At the r²SCAN+rVV10 level, LiTe3 in Im-3m, cubic shows a spin polarisation of the current, negative for the minority spin of 0.00 %, a root-mean-square Fermi velocity of 13.03 10⁵ m/s, a lowest plasma frequency of any direction of 7.12 eV, a resistivity times mean free path of 13.2 10⁻¹⁶ Ω m², a resistivity times mean free path, along the best axis of 13.2 10⁻¹⁶ Ω m² and a resistivity times mean free path, along the worst axis of 13.2 10⁻¹⁶ Ω m².
According to r2SCAN, LiAg2Sb in Pmmn, orthorhombic has a spin polarisation of the current, negative for the minority spin of 0.00 %, a lowest plasma frequency of any direction of 1.68 eV, a highest plasma frequency of any direction of 1.97 eV, a resistivity times mean free path of 100.2 10⁻¹⁶ Ω m², a resistivity times mean free path, along the best axis of 86.0 10⁻¹⁶ Ω m² and a resistivity times mean free path, along the worst axis of 117.1 10⁻¹⁶ Ω m².
According to r2SCAN, Zr3TaC4 in Pm-3m has a spin polarisation of the current, negative for the minority spin of 0.00 %, a lowest plasma frequency of any direction of 5.03 eV, a highest plasma frequency of any direction of 5.03 eV, a resistivity times mean free path of 15.4 10⁻¹⁶ Ω m², a resistivity times mean free path, along the best axis of 15.4 10⁻¹⁶ Ω m² and a resistivity times mean free path, along the worst axis of 15.4 10⁻¹⁶ Ω m².
At the r2SCAN level, tantalum dioxide (TaO2) in Pca21, orthorhombic shows a spin polarisation of the current, negative for the minority spin of 0.00 %, a lowest plasma frequency of any direction of 0.66 eV, a highest plasma frequency of any direction of 1.20 eV, a resistivity times mean free path of 67.1 10⁻¹⁶ Ω m², a resistivity times mean free path, along the best axis of 51.4 10⁻¹⁶ Ω m² and a resistivity times mean free path, along the worst axis of 122.2 10⁻¹⁶ Ω m².
According to r2SCAN, Zr5Te4 in I4/m has a spin polarisation of the current, negative for the minority spin of 0.00 %, a lowest plasma frequency of any direction of 2.37 eV, a highest plasma frequency of any direction of 2.50 eV, a resistivity times mean free path of 25.7 10⁻¹⁶ Ω m², a resistivity times mean free path, along the best axis of 25.0 10⁻¹⁶ Ω m² and a resistivity times mean free path, along the worst axis of 27.1 10⁻¹⁶ Ω m².
According to r2SCAN, Bi3Te4 in R-3m, rhombohedral has a spin polarisation of the current, negative for the minority spin of 0.00 %, a lowest plasma frequency of any direction of 3.07 eV, a highest plasma frequency of any direction of 4.73 eV, a resistivity times mean free path of 21.1 10⁻¹⁶ Ω m², a resistivity times mean free path, along the best axis of 17.8 10⁻¹⁶ Ω m² and a resistivity times mean free path, along the worst axis of 33.9 10⁻¹⁶ Ω m².
According to r2SCAN, Sc3HfN4 in Cmmm, orthorhombic has a spin polarisation of the current, negative for the minority spin of 0.00 %, a lowest plasma frequency of any direction of 5.02 eV, a highest plasma frequency of any direction of 5.22 eV, a resistivity times mean free path of 16.4 10⁻¹⁶ Ω m², a resistivity times mean free path, along the best axis of 16.0 10⁻¹⁶ Ω m² and a resistivity times mean free path, along the worst axis of 17.3 10⁻¹⁶ Ω m².
According to r2SCAN, PtSi2 in Pnnm has a spin polarisation of the current, negative for the minority spin of 0.00 %, a lowest plasma frequency of any direction of 3.32 eV, a highest plasma frequency of any direction of 4.91 eV, a resistivity times mean free path of 18.5 10⁻¹⁶ Ω m², a resistivity times mean free path, along the best axis of 12.7 10⁻¹⁶ Ω m² and a resistivity times mean free path, along the worst axis of 24.8 10⁻¹⁶ Ω m².
At the r²SCAN+rVV10 level, TbRh3B2 in P6/mmm, hexagonal shows a spin polarisation of the current, negative for the minority spin of 0.00 %, a root-mean-square Fermi velocity of 5.95 10⁵ m/s, a lowest plasma frequency of any direction of 3.00 eV, a resistivity times mean free path of 12.3 10⁻¹⁶ Ω m², a resistivity times mean free path, along the best axis of 5.7 10⁻¹⁶ Ω m² and a resistivity times mean free path, along the worst axis of 28.8 10⁻¹⁶ Ω m².
At the r2SCAN level, Sc2PSe in P4/mmm, tetragonal shows a spin polarisation of the current, negative for the minority spin of 0.00 %, a lowest plasma frequency of any direction of 4.79 eV, a highest plasma frequency of any direction of 4.96 eV, a resistivity times mean free path of 14.9 10⁻¹⁶ Ω m², a resistivity times mean free path, along the best axis of 14.8 10⁻¹⁶ Ω m² and a resistivity times mean free path, along the worst axis of 15.0 10⁻¹⁶ Ω m².
According to r2SCAN, Sr2AlGeO6 in Fm-3m, cubic has a spin polarisation of the current, negative for the minority spin of -76 %, a lowest plasma frequency of any direction of 2.32 eV, a highest plasma frequency of any direction of 2.32 eV, a resistivity times mean free path of 23.6 10⁻¹⁶ Ω m², a resistivity times mean free path, along the best axis of 23.6 10⁻¹⁶ Ω m² and a resistivity times mean free path, along the worst axis of 23.6 10⁻¹⁶ Ω m².
According to r²SCAN+rVV10, LiSr2As in R3m, rhombohedral has a spin polarisation of the current, negative for the minority spin of 0.00 %, a root-mean-square Fermi velocity of 2.43 10⁵ m/s, a lowest plasma frequency of any direction of 0.21 eV and a highest plasma frequency of any direction of 0.47 eV.
At the r2SCAN level, Ti6Sn2O in P-3m1, trigonal shows a spin polarisation of the current, negative for the minority spin of 0.00 %, a lowest plasma frequency of any direction of 1.78 eV, a highest plasma frequency of any direction of 2.40 eV, a resistivity times mean free path of 24.0 10⁻¹⁶ Ω m², a resistivity times mean free path, along the best axis of 16.5 10⁻¹⁶ Ω m² and a resistivity times mean free path, along the worst axis of 31.0 10⁻¹⁶ Ω m².
According to r2SCAN, NaGeSi5 in Pnma, orthorhombic has a spin polarisation of the current, negative for the minority spin of 0.00 %, a lowest plasma frequency of any direction of 1.90 eV, a highest plasma frequency of any direction of 5.55 eV, a resistivity times mean free path of 24.3 10⁻¹⁶ Ω m², a resistivity times mean free path, along the best axis of 13.1 10⁻¹⁶ Ω m² and a resistivity times mean free path, along the worst axis of 65.5 10⁻¹⁶ Ω m².
At the r2SCAN level, Al4Si in R-3m, rhombohedral shows a spin polarisation of the current, negative for the minority spin of 0.00 %, a lowest plasma frequency of any direction of 11.04 eV, a highest plasma frequency of any direction of 11.12 eV, a resistivity times mean free path of 6.0 10⁻¹⁶ Ω m², a resistivity times mean free path, along the best axis of 5.9 10⁻¹⁶ Ω m² and a resistivity times mean free path, along the worst axis of 6.3 10⁻¹⁶ Ω m².
At the r2SCAN level, Zr5S8 in R-3m, rhombohedral shows a spin polarisation of the current, negative for the minority spin of 0.00 %, a lowest plasma frequency of any direction of 3.47 eV, a highest plasma frequency of any direction of 3.75 eV, a resistivity times mean free path of 22.8 10⁻¹⁶ Ω m², a resistivity times mean free path, along the best axis of 21.7 10⁻¹⁶ Ω m² and a resistivity times mean free path, along the worst axis of 25.4 10⁻¹⁶ Ω m².